Computed values

We ran DFT (r2SCAN) on CaAuGa$_{4}$ in Cmcm, #63 and found that its total DOS at the Fermi energy calculated with SOC is 0.22 per eV per atom.
We ran DFT (r2SCAN) on PtAgAu in C2/m and found that its total DOS at the Fermi energy calculated with SOC is 0.43 per eV per atom.
When Pt$_{5}$Zn$_{4}$Al in P4/mmm, #123 is calculated with DFT (r2SCAN), the total DOS at the Fermi energy calculated with SOC is 0.21 per eV per atom and the SOC-corrected cohesive energy is 4.22 eV atom⁻¹.
When CaCu$_{6}$Sn$_{6}$ in Immm, #71 is calculated with DFT (r2SCAN), the total DOS at the Fermi energy calculated with SOC is 0.30 per eV per atom.
We ran DFT (r2SCAN) on KPt$_{4}$Ge$_{4}$ in I422, #97 and found that its total DOS at the Fermi energy calculated with SOC is 0.14 per eV per atom.
When Sc$_{2}$IrGe$_{3}$ in Cm, #8 is calculated with DFT (r2SCAN), the total DOS at the Fermi energy calculated with SOC is 0.50 per eV per atom.
When YPd2Au4 in I4/mmm is calculated with DFT (r2SCAN), the total DOS at the Fermi energy calculated with SOC is 0.48 per eV per atom.
When Co2RhIr2 in Cmmm is calculated with DFT (r2SCAN), the total DOS at the Fermi energy calculated with SOC is 1.06 per eV per atom and the SOC-corrected cohesive energy is 5.42 eV atom⁻¹.
When ThRh4B4 in P42/nmc is calculated with DFT (r2SCAN), the total DOS at the Fermi energy calculated with SOC is 0.35 per eV per atom.
We ran r2SCAN+rVV10 on Ba$_{2}$Ag$_{4}$SnBi$_{3}$ in P$\bar{4}$m2, #115 and found that its total DOS at the Fermi energy calculated with SOC is 0.29 per eV per atom.
We ran DFT (r2SCAN) on FeNiIrZn in I$\bar{4}$m2, #119 and found that its total DOS at the Fermi energy calculated with SOC is 0.38 per eV per atom and its SOC-corrected cohesive energy is 4.47 eV atom⁻¹.
We ran DFT (r2SCAN) on La$_{2}$Au$_{4}$Ga$_{3}$Bi in P$\bar{4}$m2, #115 and found that its total DOS at the Fermi energy calculated with SOC is 0.45 per eV per atom.
When Ba$_{3}$PdAu in Amm2, #38 is calculated with DFT (r2SCAN), the total DOS at the Fermi energy calculated with SOC is 0.67 per eV per atom.
We ran DFT (r2SCAN) on Ba$_{2}$Rh$_{5}$Sn$_{4}$ in Fmmm, #69 and found that its total DOS at the Fermi energy calculated with SOC is 0.51 per eV per atom.
We ran DFT (r2SCAN) on MnAu3In in P21/m and found that its total DOS at the Fermi energy calculated with SOC is 0.32 per eV per atom.
When NiPt$_{2}$ in Cmcm, #63 is calculated with DFT (r2SCAN), the total DOS at the Fermi energy calculated with SOC is 1.03 per eV per atom and the SOC-corrected cohesive energy is 5.04 eV atom⁻¹.
We ran DFT (r2SCAN) on ordered Ta$_{0.5}$Nb$_{0.5}$Mo$_{7}$ in Cmmm, #65 and found that its total DOS at the Fermi energy calculated with SOC is 0.48 per eV per atom.
When Ti$_{4}$NbIr$_{5}$ in P4/mmm, #123 is calculated with DFT (r2SCAN), the total DOS at the Fermi energy calculated with SOC is 0.70 per eV per atom and the SOC-corrected cohesive energy is 6.56 eV atom⁻¹.
We ran r2SCAN+rVV10 on Ce2AsTe3 in P-4m2 and found that its total DOS at the Fermi energy calculated with SOC is 0.32 per eV per atom.
When Mg$_{5}$Ag$_{4}$Bi in P4/mmm, #123 is calculated with DFT (r2SCAN), the total DOS at the Fermi energy calculated with SOC is 0.28 per eV per atom.
When MnIr$_{5}$ in Amm2, #38 is calculated with DFT (r2SCAN), the total DOS at the Fermi energy calculated with SOC is 1.01 per eV per atom and the SOC-corrected cohesive energy is 5.97 eV atom⁻¹.
When Fr$_{3}$Am$_{2}$Cl$_{8}$ in P$\bar{1}$, #2 is calculated with r2SCAN+rVV10, the total DOS at the Fermi energy calculated with SOC is 0.71 per eV per atom.
We ran DFT (r2SCAN) on Hf2Zr2Co2In5 in P2/m and found that its total DOS at the Fermi energy calculated with SOC is 0.31 per eV per atom.
We ran DFT (r2SCAN) on SrPtZn$_{2}$Ge in Imm2, #44 and found that its total DOS at the Fermi energy calculated with SOC is 0.47 per eV per atom.